First-principles data

r2SCAN meta-GGA run on MgPdSi (Pnma, #62) finished: magnetization M = 0.0 μB/atom
HSE06 hybrid DFT run on Zn₂PI (Pna2₁, #33) finished: calculated direct band gap = 2.95 eV, calculated Eg (with SOC) = 2.84 eV
r2SCAN+rVV10, against HSE06's band edges run on Ca₅Bi₂Mg₂TeI₆ (P3m1, #156), Hᵢ center (remark: relaxed again to a c axis 6% shorter than its try's) finished: donor transition level below the conduction band minimum = 1.46 eV, acceptor transition level relative to the valence band maximum = 0.42 eV, deepest defect energy level (above the VBM or below the CBM, whichever is closer) = 0.42 eV, E_f(H_i⁺, EF = E_VBM) = 1.55 eV
r2SCAN meta-GGA run on SrZr₃N₄ (R3̄m, #166) finished: magnetization M = 0.0 μB/atom
r2SCANh run on Zn₁₅PtSn₈O₃₂ (C2/m, #12) finished: calculated Eg (with SOC) = 1.05 eV, ρ = 6.74 g/cm^3, decomposition energy (negative if stable) = 49 meV/atom
r2SCAN meta-GGA run on Sr₁₂Ge₃SiO₈ (P4₂/nmc, #137) finished: formation energy from the elements = -2.2 eV per atom
r2SCAN meta-GGA run on K16Hg5Te8 (P4/mmm), (103) surface finished: surface energy σ = 0.2 J/m²
r2SCAN meta-GGA run on Ru₂TaSn (I4/mmm, #139) finished: shear modulus μ = 107 GPa, elastic modulus = 281 GPa